DFT results

1. (110)-oriented tetragonal MnSn$_{4}$Te$_{5}$ surface (#79), t$_{film}$ = 20.7 Å: HSE12s (remark: not the ground state) calculated VBM–CBM gap 0.54 eV
2. CrAl7 (Fm-3m): PBEsol+SOC average DOS within approximately ±0.4 eV of the Fermi level 0.512 states/eV per atom, maximum spin magnetic moment on a single atom 2.703 μB, highest atom-resolved orbital moment m$_{L}$ in absolute value 0.011 μB